Simulation summary

According to LAK + Boltzmann transport with a constant mean free path, YAgSn in P63mc (r2SCAN structure) (remark: not checked against measurements) has a transverse orbital magnetoresistance Δρ/ρ (averaged over three axes, with field times mean free path at 100 T nm) of 1.2 %, a transverse orbital magnetoresistance Δρ/ρ (averaged over three axes, with field times mean free path at 1000 T nm) of 84 %, a longitudinal orbital magnetoresistance Δρ/ρ (averaged over three axes, with field times mean free path at 100 T nm) of 0.18 % and a longitudinal orbital magnetoresistance Δρ/ρ (averaged over three axes, with field times mean free path at 1000 T nm) of 6.3 %.
At the HSE06 + Boltzmann transport with a constant mean free path level, YAu2Si2 in I4/mmm, no. 139 (after r2SCAN structural relaxation) (remark: not checked against measurements) shows a transverse orbital magnetoresistance Δρ/ρ (averaged over three axes, with field times mean free path at 100 T nm) of 0.79 %, a transverse orbital magnetoresistance Δρ/ρ (averaged over three axes, with field times mean free path at 1000 T nm) of 23 %, a longitudinal orbital magnetoresistance Δρ/ρ (averaged over three axes, with field times mean free path at 100 T nm) of 0.62 % and a longitudinal orbital magnetoresistance Δρ/ρ (averaged over three axes, with field times mean free path at 1000 T nm) of 18 %.
At the r2SCAN + Boltzmann transport with a constant mean free path level, YGa2 in P6/mmm, no. 191 (after r2SCAN structural relaxation) (remark: not checked against measurements; the lattice has imaginary phonons at 295 K in one or more functionals) shows a transverse orbital magnetoresistance Δρ/ρ (averaged over three axes, with field times mean free path at 100 T nm) of 0.67 %, a transverse orbital magnetoresistance Δρ/ρ (averaged over three axes, with field times mean free path at 1000 T nm) of 24 %, a longitudinal orbital magnetoresistance Δρ/ρ (averaged over three axes, with field times mean free path at 100 T nm) of 0.26 % and a longitudinal orbital magnetoresistance Δρ/ρ (averaged over three axes, with field times mean free path at 1000 T nm) of 12 %.
According to HSE06 + Boltzmann transport with a constant mean free path, C15 SrPd2 (after r2SCAN structural relaxation) (remark: not checked against measurements) has a transverse orbital magnetoresistance Δρ/ρ (averaged over three axes, with field times mean free path at 100 T nm) of 1.2 %, a transverse orbital magnetoresistance Δρ/ρ (averaged over three axes, with field times mean free path at 1000 T nm) of 57 %, a longitudinal orbital magnetoresistance Δρ/ρ (averaged over three axes, with field times mean free path at 100 T nm) of 0.33 % and a longitudinal orbital magnetoresistance Δρ/ρ (averaged over three axes, with field times mean free path at 1000 T nm) of 7.2 %.
At the HSE06 + Boltzmann transport with a constant mean free path level, AuTe2I in Pmma, no. 51 (crystal structure from r²SCAN, cell edges b, c, a in order of increasing length) (remark: not checked against measurements; without dispersion, so weakly bound layers or chains may lie too far apart; its Fermi surface is small, so slight doping could change this greatly) shows a transverse orbital magnetoresistance Δρ/ρ (averaged over three axes, with field times mean free path at 100 T nm) of 4.3 %, a transverse orbital magnetoresistance Δρ/ρ (averaged over three axes, with field times mean free path at 1000 T nm) of 250 %, a longitudinal orbital magnetoresistance Δρ/ρ (averaged over three axes, with field times mean free path at 100 T nm) of 0.21 % and a longitudinal orbital magnetoresistance Δρ/ρ (averaged over three axes, with field times mean free path at 1000 T nm) of 1.2 %.
At the r2SCAN+SOC + Boltzmann transport with a constant mean free path level, Nb2PdS6 in C2/m, no. 12 (crystal structure from r²SCAN, cell edges b, c, a in order of increasing length) (remark: not checked against measurements; without dispersion, so weakly bound layers or chains may lie too far apart; it has a gap, or nearly one, in some functional, so may be no metal) shows a transverse orbital magnetoresistance Δρ/ρ (averaged over three axes, with field times mean free path at 100 T nm) of 2.3 %, a transverse orbital magnetoresistance Δρ/ρ (averaged over three axes, with field times mean free path at 1000 T nm) of 55 %, a longitudinal orbital magnetoresistance Δρ/ρ (averaged over three axes, with field times mean free path at 100 T nm) of 2.9 % and a longitudinal orbital magnetoresistance Δρ/ρ (averaged over three axes, with field times mean free path at 1000 T nm) of 49 %.
According to PBEsol + Boltzmann transport with a constant mean free path, LaRh2P2 in P4/nmm (r2SCAN structure) (remark: not checked against measurements) has a transverse orbital magnetoresistance Δρ/ρ (averaged over three axes, with field times mean free path at 100 T nm) of 2.0 %, a transverse orbital magnetoresistance Δρ/ρ (averaged over three axes, with field times mean free path at 1000 T nm) of 45 %, a longitudinal orbital magnetoresistance Δρ/ρ (averaged over three axes, with field times mean free path at 100 T nm) of 1.0 % and a longitudinal orbital magnetoresistance Δρ/ρ (averaged over three axes, with field times mean free path at 1000 T nm) of 16 %.
At the r2SCAN+SOC + Boltzmann transport with a constant mean free path level, Lu2Ni3Si5 in Ibam, no. 72 (DFT-r2SCAN optimised structure, c0 < a0 < b0) (remark: not checked against measurements) shows a transverse orbital magnetoresistance Δρ/ρ (averaged over three axes, with field times mean free path at 100 T nm) of 4.4 %, a transverse orbital magnetoresistance Δρ/ρ (averaged over three axes, with field times mean free path at 1000 T nm) of 99 %, a longitudinal orbital magnetoresistance Δρ/ρ (averaged over three axes, with field times mean free path at 100 T nm) of 2.0 % and a longitudinal orbital magnetoresistance Δρ/ρ (averaged over three axes, with field times mean free path at 1000 T nm) of 34 %.
According to r2SCAN+SOC + Boltzmann transport with a constant mean free path, ZrNiSi in Pnma, no. 62 (crystal structure from r2SCAN, cell edges b, a, c in order of increasing length) (remark: not checked against measurements) has a transverse orbital magnetoresistance Δρ/ρ (averaged over three axes, with field times mean free path at 100 T nm) of 4.5 %, a transverse orbital magnetoresistance Δρ/ρ (averaged over three axes, with field times mean free path at 1000 T nm) of 120 %, a longitudinal orbital magnetoresistance Δρ/ρ (averaged over three axes, with field times mean free path at 100 T nm) of 0.91 % and a longitudinal orbital magnetoresistance Δρ/ρ (averaged over three axes, with field times mean free path at 1000 T nm) of 11 %.
At the LAK + Boltzmann transport with a constant mean free path level, TiRuP in P-62m, no. 189 (after r2SCAN structural relaxation) (remark: not checked against measurements) shows a transverse orbital magnetoresistance Δρ/ρ (averaged over three axes, with field times mean free path at 100 T nm) of 2.2 %, a transverse orbital magnetoresistance Δρ/ρ (averaged over three axes, with field times mean free path at 1000 T nm) of 52 %, a longitudinal orbital magnetoresistance Δρ/ρ (averaged over three axes, with field times mean free path at 100 T nm) of 1.0 % and a longitudinal orbital magnetoresistance Δρ/ρ (averaged over three axes, with field times mean free path at 1000 T nm) of 23 %.
At the r2SCAN + Boltzmann transport with a constant mean free path level, CaPtCd in Pnma, no. 62 (crystal structure from r2SCAN, cell edges b, a, c in order of increasing length) (remark: not checked against measurements) shows a transverse orbital magnetoresistance Δρ/ρ (averaged over three axes, with field times mean free path at 100 T nm) of 2.8 %, a transverse orbital magnetoresistance Δρ/ρ (averaged over three axes, with field times mean free path at 1000 T nm) of 52 %, a longitudinal orbital magnetoresistance Δρ/ρ (averaged over three axes, with field times mean free path at 100 T nm) of 1.4 % and a longitudinal orbital magnetoresistance Δρ/ρ (averaged over three axes, with field times mean free path at 1000 T nm) of 20 %.
At the r2SCAN+SOC + Boltzmann transport with a constant mean free path level, SrGaSn in P63/mmc (r2SCAN structure) (remark: not checked against measurements) shows a transverse orbital magnetoresistance Δρ/ρ (averaged over three axes, with field times mean free path at 100 T nm) of 2.5 %, a transverse orbital magnetoresistance Δρ/ρ (averaged over three axes, with field times mean free path at 1000 T nm) of 56 %, a longitudinal orbital magnetoresistance Δρ/ρ (averaged over three axes, with field times mean free path at 100 T nm) of 0.27 % and a longitudinal orbital magnetoresistance Δρ/ρ (averaged over three axes, with field times mean free path at 1000 T nm) of 5.5 %.
According to LAK + Boltzmann transport with a constant mean free path, ZrPtGe in Pnma, no. 62 (crystal structure from r2SCAN, cell edges b, a, c in order of increasing length) (remark: not checked against measurements; its Fermi surface is small, so slight doping could change this greatly) has a transverse orbital magnetoresistance Δρ/ρ (averaged over three axes, with field times mean free path at 100 T nm) of 5.1 %, a transverse orbital magnetoresistance Δρ/ρ (averaged over three axes, with field times mean free path at 1000 T nm) of 180 %, a longitudinal orbital magnetoresistance Δρ/ρ (averaged over three axes, with field times mean free path at 100 T nm) of 0.97 % and a longitudinal orbital magnetoresistance Δρ/ρ (averaged over three axes, with field times mean free path at 1000 T nm) of 15 %.
At the r2SCAN+SOC + Boltzmann transport with a constant mean free path level, Zr2CS MAX phase in P63/mmc (r2SCAN structure) (remark: not checked against measurements) shows a transverse orbital magnetoresistance Δρ/ρ (averaged over three axes, with field times mean free path at 100 T nm) of 3.4 %, a transverse orbital magnetoresistance Δρ/ρ (averaged over three axes, with field times mean free path at 1000 T nm) of 100 %, a longitudinal orbital magnetoresistance Δρ/ρ (averaged over three axes, with field times mean free path at 100 T nm) of 1.2 % and a longitudinal orbital magnetoresistance Δρ/ρ (averaged over three axes, with field times mean free path at 1000 T nm) of 25 %.
At the HSE06 + Boltzmann transport with a constant mean free path level, YSn2 in Cmcm, no. 63 (DFT-r2SCAN optimised structure, c0 < a0 < b0) (remark: not checked against measurements) shows a transverse orbital magnetoresistance Δρ/ρ (averaged over three axes, with field times mean free path at 100 T nm) of 2.0 %, a transverse orbital magnetoresistance Δρ/ρ (averaged over three axes, with field times mean free path at 1000 T nm) of 44 %, a longitudinal orbital magnetoresistance Δρ/ρ (averaged over three axes, with field times mean free path at 100 T nm) of 1.1 % and a longitudinal orbital magnetoresistance Δρ/ρ (averaged over three axes, with field times mean free path at 1000 T nm) of 21 %.
According to r2SCAN + Boltzmann transport with a constant mean free path, A15 V3Sb (after r2SCAN structural relaxation) (remark: not checked against measurements) has a transverse orbital magnetoresistance Δρ/ρ (averaged over three axes, with field times mean free path at 100 T nm) of 5.1 %, a transverse orbital magnetoresistance Δρ/ρ (averaged over three axes, with field times mean free path at 1000 T nm) of 110 %, a longitudinal orbital magnetoresistance Δρ/ρ (averaged over three axes, with field times mean free path at 100 T nm) of 1.8 % and a longitudinal orbital magnetoresistance Δρ/ρ (averaged over three axes, with field times mean free path at 1000 T nm) of 21 %.
According to LAK + Boltzmann transport with a constant mean free path, CaPtSi in Pnma, no. 62 (crystal structure from r2SCAN, cell edges b, a, c in order of increasing length) (remark: not checked against measurements) has a transverse orbital magnetoresistance Δρ/ρ (averaged over three axes, with field times mean free path at 100 T nm) of 1.7 %, a transverse orbital magnetoresistance Δρ/ρ (averaged over three axes, with field times mean free path at 1000 T nm) of 37 %, a longitudinal orbital magnetoresistance Δρ/ρ (averaged over three axes, with field times mean free path at 100 T nm) of 0.74 % and a longitudinal orbital magnetoresistance Δρ/ρ (averaged over three axes, with field times mean free path at 1000 T nm) of 18 %.
According to HSE06 + Boltzmann transport with a constant mean free path, La2PI2 in P-3m1, no. 164 (after r2SCAN structural relaxation) (remark: not checked against measurements; without dispersion, so weakly bound layers or chains may lie too far apart) has a transverse orbital magnetoresistance Δρ/ρ (averaged over three axes, with field times mean free path at 100 T nm) of 0.51 %, a transverse orbital magnetoresistance Δρ/ρ (averaged over three axes, with field times mean free path at 1000 T nm) of 34 %, a longitudinal orbital magnetoresistance Δρ/ρ (averaged over three axes, with field times mean free path at 100 T nm) of 0.20 % and a longitudinal orbital magnetoresistance Δρ/ρ (averaged over three axes, with field times mean free path at 1000 T nm) of 14 %.
At the PBEsol + Boltzmann transport with a constant mean free path level, HfAg in P4/nmm, no. 129 (after r2SCAN structural relaxation) (remark: not checked against measurements) shows a transverse orbital magnetoresistance Δρ/ρ (averaged over three axes, with field times mean free path at 100 T nm) of 0.53 %, a transverse orbital magnetoresistance Δρ/ρ (averaged over three axes, with field times mean free path at 1000 T nm) of 22 %, a longitudinal orbital magnetoresistance Δρ/ρ (averaged over three axes, with field times mean free path at 100 T nm) of 0.32 % and a longitudinal orbital magnetoresistance Δρ/ρ (averaged over three axes, with field times mean free path at 1000 T nm) of 12 %.
At the PBEsol + Boltzmann transport with a constant mean free path level, SrBi3 in Pm-3m, no. 221 (after r2SCAN structural relaxation) (remark: not checked against measurements; without dispersion, so weakly bound layers or chains may lie too far apart) shows a transverse orbital magnetoresistance Δρ/ρ (averaged over three axes, with field times mean free path at 100 T nm) of 1.6 %, a transverse orbital magnetoresistance Δρ/ρ (averaged over three axes, with field times mean free path at 1000 T nm) of 40 %, a longitudinal orbital magnetoresistance Δρ/ρ (averaged over three axes, with field times mean free path at 100 T nm) of 0.66 % and a longitudinal orbital magnetoresistance Δρ/ρ (averaged over three axes, with field times mean free path at 1000 T nm) of 11 %.
According to r2SCAN+SOC + Boltzmann transport with a constant mean free path, RhSe2 in Pnma, no. 62 (crystal structure from r²SCAN, cell edges b, c, a in order of increasing length) (remark: not checked against measurements; it has a gap, or nearly one, in some functional, so may be no metal) has a transverse orbital magnetoresistance Δρ/ρ (averaged over three axes, with field times mean free path at 100 T nm) of 3.0 %, a transverse orbital magnetoresistance Δρ/ρ (averaged over three axes, with field times mean free path at 1000 T nm) of 92 %, a longitudinal orbital magnetoresistance Δρ/ρ (averaged over three axes, with field times mean free path at 100 T nm) of 0.30 % and a longitudinal orbital magnetoresistance Δρ/ρ (averaged over three axes, with field times mean free path at 1000 T nm) of 4.1 %.
At the PBEsol + Boltzmann transport with a constant mean free path level, half-Heusler MgPdSb (after r2SCAN structural relaxation) (remark: not checked against measurements) shows a transverse orbital magnetoresistance Δρ/ρ (averaged over three axes, with field times mean free path at 100 T nm) of 0.80 %, a transverse orbital magnetoresistance Δρ/ρ (averaged over three axes, with field times mean free path at 1000 T nm) of 21 %, a longitudinal orbital magnetoresistance Δρ/ρ (averaged over three axes, with field times mean free path at 100 T nm) of 0.98 % and a longitudinal orbital magnetoresistance Δρ/ρ (averaged over three axes, with field times mean free path at 1000 T nm) of 20 %.
According to r2SCAN + Boltzmann transport with a constant mean free path, TiGeSb in P4/nmm, no. 129 (after r2SCAN structural relaxation) (remark: not checked against measurements) has a transverse orbital magnetoresistance Δρ/ρ (averaged over three axes, with field times mean free path at 100 T nm) of 1.1 %, a transverse orbital magnetoresistance Δρ/ρ (averaged over three axes, with field times mean free path at 1000 T nm) of 37 %, a longitudinal orbital magnetoresistance Δρ/ρ (averaged over three axes, with field times mean free path at 100 T nm) of 0.50 % and a longitudinal orbital magnetoresistance Δρ/ρ (averaged over three axes, with field times mean free path at 1000 T nm) of 14 %.
According to r2SCAN + Boltzmann transport with a constant mean free path, LaNiSi in I41md, no. 109 (after r2SCAN structural relaxation) (remark: not checked against measurements) has a transverse orbital magnetoresistance Δρ/ρ (averaged over three axes, with field times mean free path at 100 T nm) of 1.2 %, a transverse orbital magnetoresistance Δρ/ρ (averaged over three axes, with field times mean free path at 1000 T nm) of 34 %, a longitudinal orbital magnetoresistance Δρ/ρ (averaged over three axes, with field times mean free path at 100 T nm) of 0.41 % and a longitudinal orbital magnetoresistance Δρ/ρ (averaged over three axes, with field times mean free path at 1000 T nm) of 9.1 %.